Formula, Symmetry, Case, Functional, Remark, Result
wurtzite gallium mononitride, P63mc, "defect pair of a N self-interstitial and a B substitutional on Ga, charge 0, Cs symmetry, local vibrational mode: the 6th highest of 10, mostly of atoms other than the defect's N and B, in a phonon gap", r2SCAN meta-GGA, -, "share of the mode's kinetic energy (on an N 1.36 Å from the defect's N) 0.41; share of the mode's kinetic energy (on an N 1.64 Å from the defect's B, the higher in share of 2 such) 0.14; share of the mode's kinetic energy (on an N 1.64 Å from the defect's B, the lower in share of 2 such) 0.14; share of the mode's kinetic energy (on the defect's B) 0.08"
4H-carborundum, P63mc, "defect pair of a S substitutional on C and a Mg substitutional on Si, 4H polytype, charge 0, C3v symmetry, local vibrational mode: the 2nd highest of 3, mostly of atoms other than the defect's Mg, 2-fold degenerate, in a phonon gap", r2SCAN meta-GGA, -, "share of the mode's kinetic energy (on a nearby Si, the lower in share of 2 such) 0.04"
zinc-blende indium monophosphide, F-43m, "defect pair of a H interstitial defect and antisite P on the In sublattice, charge +1, C3v symmetry, local vibrational mode: the 4th highest of 9 found about its light atoms", r2SCAN meta-GGA, further local modes may be missing, "share of the mode's kinetic energy (on the defect's P) 0.33; share of the mode's kinetic energy (on a P 2.27 Å from the defect's P, the highest in share of 3 such) 0.21; share of the mode's kinetic energy (on a P 2.27 Å from the defect's P, the 2nd highest in share of 3 such) 0.20; share of the mode's kinetic energy (on a P 2.27 Å from the defect's P, the 3rd highest in share of 3 such) 0.19; angle of the motion from a ⟨111⟩ direction (for the defect's P) 3 degrees"